First-principles data

Q: What does revPBE+D3 give for tugarinovite (molybdenum dioxide)?
A: The spin moment of Mo is 0.00 μB.

Task: estimate the DFT-HSE06 result for molybdenum pentafluoride (MoF$_5$) (space group C2/m) (remark: it relaxed far from the starting structure).
Answer: spin moment of Mo 0.48 μB

Q: What does rev-vdW-DF2 give for dimolybdenum trisulfide (Mo$_2$S$_3$) (space group P2$_1$/m)?
A: The spin moment of Mo is 0.00 μB.

Q: What does vdW-DF-cx give for red bronze KMo$_3$O$_9$ (space group C2/m)?
A: The spin moment of Mo is 0.00 μB.

Q: What does r²SCAN-L give for molybdenum diiodide (MoI$_2$) (space group Cmce)?
A: The spin moment of Mo is 0.00 μB.

Q: What does RPBE give for δ-molybdenum mononitride (space group P6$_3$mc)?
A: The spin moment of Mo is 0.00 μB.

Q: What does DFT-HSE06 give for Mo$_5$Ge$_3$ (space group P6$_3$/mcm)?
A: The spin moment of Mo is 0.50 μB.

Task: estimate the BLYP result for Mo3Sb7 (space group Im-3m).
Answer: spin moment of Mo 0.00 μB